Computed values

Σ3 (111)[1-10] symmetric tilt grain boundary in bcc W
functional: r2SCAN
remark: not checked against measurements
work of separation into two free surfaces: 5.09 J m-2

the Σ57 (871)[-111] symmetric tilt grain boundary in fcc Rh
functional: r2SCAN
remark: not checked against measurements; a lower structure may exist; the work of separation may be too high; may not be converged; may depend on the cell's size
work of separation into two free surfaces: 4.11 J m-2

Σ27 (115)[1-10] symmetric tilt grain boundary in CsCl-type NiAl
functional: r2SCAN
remark: not checked against measurements
work of separation into two free surfaces: 3.77 J m-2

the (31-44) twin boundary in WC-type WC
functional: r2SCAN
remark: not checked against measurements
work of separation into two free surfaces: 4.50 J m-2

Σ9 (221)[1-10] symmetric tilt grain boundary in bcc Fe
functional: PBEsol
remark: not checked against measurements; the boundary has opposed moments; the cleaved cell has opposed moments
work of separation into two free surfaces: 4.57 J m-2

fcc Cu(001)/O (3.5 atoms/nm²)/fcc Cu(001) interface, listed from the bottom up, close-packed rows parallel
functional: RPBE
remark: the same calculation in r2SCAN missed its lab check; an idealized interface
work of separation W$_{sep}$ at the weakest plane: 1.68 J m-2

C54 TiSi$_2$(001) homojunction with 3.4 O at./nm² at the interface, listed from the bottom up, close-packed rows parallel, with a the shortest axis and c the longest
functional: RPBE
remark: the same calculation in r2SCAN missed its lab check; an idealized interface; the parted faces rebuild
work of separation W$_{sep}$ at the weakest plane: 1.98 J m-2

(120) twin boundary in monoclinic ZrO$_2$
functional: r2SCAN
remark: not checked against measurements
work of separation into two free surfaces: 2.10 J m-2

Σ59 (553)[1-10] symmetric tilt grain boundary in fluorite NiSi2
functional: RPBE
remark: not checked against measurements
work of separation into two free surfaces: 1.10 J m-2

Σ41 (910)[001] symmetric tilt grain boundary in fcc Al
functional: RPBE
remark: not checked against measurements; the work of separation may be too high; may not be converged; may depend on the cell's size
work of separation into two free surfaces: 1.38 J m-2

Σ73 (981)[-111] symmetric tilt grain boundary in bcc Mo
functional: RPBE
remark: not checked against measurements
work of separation into two free surfaces: 4.12 J m-2

the Σ13 (31-40)[0001] symmetric tilt grain boundary in hcp Ti
functional: r2SCAN
remark: not checked against measurements; r2SCAN puts another bulk phase lower; a lower structure may exist; the work of separation may be too high; may not be converged; the boundary is a wide layer; the boundary was relaxed in a higher electronic state
work of separation into two free surfaces: 3.64 J m-2

Σ83 (735)[11-2] symmetric tilt grain boundary in rock-salt TiN
functional: RPBE
remark: not checked against measurements
work of separation into two free surfaces: 2.25 J m-2

Σ5 (001) twist grain boundary in fluorite CoSi2
functional: r2SCAN
remark: not checked against measurements; may include another fault beside the boundary; a lower structure may exist
work of separation into two free surfaces: 3.70 J m-2

the MnP-type NiSi(010) / 7 S atoms per nm² / MnP-type NiSi(010) junction, listed from the bottom up, close-packed rows parallel
functional: PBEsol
remark: the same calculation in r2SCAN missed its lab check; an idealized interface
work of separation W$_{sep}$ at the weakest plane: 0.92 J m-2

the Os2Al3-type Ru2Al3(110) / 8 Cl atoms per nm² / Os2Al3-type Ru2Al3(110) junction, listed from the bottom up, close-packed rows parallel
functional: PBEsol
remark: the same calculation in r2SCAN missed its lab check; an idealized interface
work of separation W$_{sep}$ at the weakest plane: 0.30 J m-2

junction of two B20-phase CoSi(001) electrodes separated by a layer of O with an areal density of 2.6 atoms nm⁻², listed from the bottom up, close-packed rows parallel
functional: RPBE
remark: the same calculation in r2SCAN missed its lab check; an idealized interface; the parted faces rebuild
work of separation W$_{sep}$ at the weakest plane: 2.43 J m-2

FeB-type TiSi(010)/7.7 O atoms per nm²/FeB-type TiSi(010) junction, listed from the bottom up, close-packed rows parallel
functional: PBEsol
remark: the same calculation in r2SCAN missed its lab check; an idealized interface; the parted faces rebuild
work of separation W$_{sep}$ at the weakest plane: 2.30 J m-2

Σ49 (9-14)[11-2] symmetric tilt grain boundary in fcc Ir
functional: r2SCAN
remark: not checked against measurements; the work of separation may be too high; may not be converged
work of separation into two free surfaces: 4.68 J m-2

CsCl-type RuAl(110)/7.9 S atoms per nm²/CsCl-type RuAl(110) junction, listed from the bottom up, close-packed rows parallel
functional: r2SCAN
remark: this method missed its lab check; an idealized interface; the parted faces rebuild; it has moments that may be an artifact
work of separation W$_{sep}$ at the weakest plane: 1.78 J m-2

diamond-structure Si asymmetric tilt GB (Σ = 3, GB planes (11-1) and (-1-15), tilt axis [1-10])
functional: HSE06
remark: not checked against measurements; a lower structure may exist
work of separation into two free surfaces: 2.55 J m-2

(11-23)[1-100] symmetric tilt grain boundary in AlB2-type TiB2
functional: PBEsol
remark: not checked against measurements
work of separation into two free surfaces: 4.82 J m-2

the (411) twin boundary in θ-CuAl2
functional: PBEsol
remark: not checked against measurements
work of separation into two free surfaces: 2.46 J m-2

Σ9 (111)/(-1-15)[1-10] asymmetric tilt grain boundary in rock-salt HfN
functional: RPBE
remark: not checked against measurements; a lower structure may exist
work of separation into two free surfaces: 2.41 J m-2